crystal, space group, system, theory, remark, result
clean Al(111) surface, -, "C atom (in C8H10O2Ru; bonded to 3 H and C; one of 2 alike) of the adsorbed product of the step Ru(dmbd)(CO)3 → Ru(dmbd)(CO)2* + CO* (dmbd = 2,3-dimethylbutadiene), coverage 0.91 per nm²", r2SCAN+rVV10, the product may have lower forms, shortest bond length C-H 1.09 Å; longest bond length C-H 1.10 Å; bond length C-C 1.49 Å; height above the adsorbate-free surface's top heavy atom 3.2 Å
unimolecular gas-phase decomposition of PH(OH) to PH + OH, -, -, ωB97M-V//ωB97X-D3(BJ), not checked against measurements, bond dissociation energy at 0 K 3.86 eV
a-In–Ga–Zn–O with cation ratio In:Ga:Zn = 3:2:1, -, "O atom (bonded to 2 In and 1 Ga; 2.91 Å from the defect) at an O vacancy holding one H (charge +1; as H on metal; the missing O was bonded to 2 In, 1 Ga and 1 Zn; nearest metals Ga at 1.9 Å, Zn at 2.5 Å, In at 2.7 Å, In at 3.1 Å and In at 3.6 Å)", LAK on r2SCAN geometries, such values missed their lab check; a learned potential made the glass, quadrupole coupling C_Q of ¹⁷O 4.84 MHz
gas-phase reaction [In(SH)3]2 → 2 In(SH)3, -, -, a collision-limit estimate on CCSD(T)//PBE0-D3(BJ), not checked against measurements, log10 of an upper bound on the high-pressure rate constant in s⁻¹ (200 °C) 5.7; log10 of an upper bound on the high-pressure rate constant in s⁻¹ (300 °C) 8.0; log10 of an upper bound on the high-pressure rate constant in s⁻¹ (400 °C) 9.6
amorphous Ga2O3 (a-Ga2O3), -, "O atom (bonded to 3 Ga; 2.81 Å from the defect) at an O vacancy holding one H (charge +1; as H on metal; the missing O was bonded to 3 Ga; nearest metals Ga at 1.7 Å, Ga at 1.8 Å, Ga at 2.4 Å, Ga at 3.0 Å and Ga at 3.1 Å)", LAK on r2SCAN geometries, such values missed their lab check; a learned potential made the glass; includes a lasting rearrangement of the glass, quadrupole coupling C_Q of ¹⁷O 3.77 MHz
amorphous InGaZnO4 (a-InGaZnO4), -, "Zn atom (neighbours O at 1.93, 1.94, 2.04 and 2.08 Å; nearest metal Zn at 2.90 Å; 2.61 Å from the defect) at interstitial H (charge +1; as a hydroxyl; nearest metals Zn at 2.3 Å, Ga at 2.5 Å, Zn at 2.6 Å, Ga at 2.7 Å and Zn at 3.4 Å)", LAK on r2SCAN geometries, such values missed their lab check; a learned potential made the glass, quadrupole coupling C_Q of ⁶⁷Zn -31.6 MHz; field-gradient asymmetry η 0.22
Rh, Fm-3m, Ag on Rh's site at the intrinsic stacking fault on (111), DFT-r2SCAN, -, Bader charge of Ag (on the site nearest the fault plane) 0.06 e; distance from Ag to its nearest atom (on the site nearest the fault plane) 2.727 Å; Bader charge of Ag (far from the fault) 0.06 e; distance from Ag to its nearest atom (far from the fault) 2.725 Å; relaxation volume (far from the fault) 3.1 Å³
gaseous Fe(C2H4)(CO)4⁺, -, cation of: tetracarbonyl(ethylene)iron, ωB97M-V//ωB97X-D3(BJ), -, ground-state spin multiplicity 2
single Cl-for-O substitution in an amorphous oxide with cation composition In:Ga:Zn = 2:1:2, -, "at an O site originally bonded to Zn at 1.98 Å, In at 2.08 Å, In at 2.09 Å", DFT-HSE06, "a learned potential made the glass; not checked against measurements; one site in one model; the ion has left its site, so it's more like an interstitial near a neutral vacancy", transition level below conduction band (+1/-1) -0.46 eV
(110) CuCl surface, -, "reaction Cu* + Cl* + NH3(g) → Cu vacancy + Cu(NH2)(g) + HCl(g) at a top Cu atom (originally bonded to 3 Cl), 1.60 nm² cell", HSE06-D3(BJ)//r2SCAN+rVV10, "r2SCAN+rVV10 missed its lab check on which materials etch; the whole slab distorted, so it may not be the real surface", overall reaction energy per atom removed 4.79 eV
β-ZrF4(100) + 1 ZrF4 unit, -, "reaction Zr(NH3)* + 4 F* → ZrF4(NH3)(g) at the added Zr atom (originally bonded to 6 F), 1.54 nm² cell", rev-vdW-DF2//r2SCAN+rVV10, not checked against measurements, desorption energy of the etch product 1.78 eV
gas-phase reaction La(OEt)3 + NH3 → La(NH2)(OEt)2 + EtOH, -, -, transition-state theory on PBE0-D3(BJ), not checked against measurements; the saddle lies below the separated products; the reactants first form a complex; the barrier from the reactants' complex may be much higher, log10 of the rate per molecule in s⁻¹ under 100 Pa of the co-reactant (200 °C) -1.2; log10 of the rate per molecule in s⁻¹ under 100 Pa of the co-reactant (300 °C) 0.5; log10 of the rate per molecule in s⁻¹ under 100 Pa of the co-reactant (400 °C) 1.7
rock salt-type GaN:Sc (16.7% of cations), -, "stress-free, one quasi-random Ga40Sc8N48 cell", r2SCAN+rVV10, this method missed its lab check, energy relative to the wurtzite phase 610.6 meV per formula unit
"NH2/NH-terminated amorphous Si3N4 (4.3 NH2/nm², 4.3 NH/nm²)", -, "reaction N-H* + HfCl4 → N-HfCl3* + HCl at a full inhibitor layer of pivalic acid (bound by tBuCOOH + NH2* → C5H9O2* + NH3; 3.4 per nm²), 1.16 nm² cell", optB88-vdW//r2SCAN+rVV10, "not checked against measurements; from a constrained structure, not a true saddle; its edge-sharing tetrahedra may be unusually reactive; one patch of a glass that a learned potential made; the slab has a lower form", "transition-state energy (relative to the separated reactants) 3.30 eV; activation barrier (from the adsorbed state) 3.81 eV; shift of the transition-state energy by the inhibitor (inhibited less uninhibited surface, each at its best site) 4.53 eV"
the reaction Mo(PF3)2* → Mo(PF3)* + PF3* on Si-terminated tetragonal MoSi2(112), -, -, harmonic transition-state theory on RPBE//rev-vdW-DF2, -, "log10 of the forward rate constant in s⁻¹ (200 °C) -0.9; log10 of the forward rate constant in s⁻¹ (300 °C) 1.6; log10 of the forward rate constant in s⁻¹ (400 °C) 3.4; log10 of the backward rate constant in s⁻¹ (300 °C, per site at unit coverages) 13.1"
clean Mo(110) surface, -, "MoCl5 adsorbed on a full inhibitor layer of hexanethiol (bound by HexSH → C6H13* + S* + ½ H2; 2.6 per nm²), less one molecule per cell,, 1.54 nm² cell", transition-state theory on optB88-vdW//r2SCAN+rVV10, not checked against measurements; its electronic state is in doubt; with estimated vibrations, Arrhenius activation energy of molecular desorption (400 °C) 5.76 eV; log10 of the rate constant of molecular desorption in s⁻¹ (250 °C) -37.4; log10 of the rate constant of molecular desorption in s⁻¹ (400 °C) -25.0; log10 of the rate constant of molecular desorption in s⁻¹ (550 °C) -17.2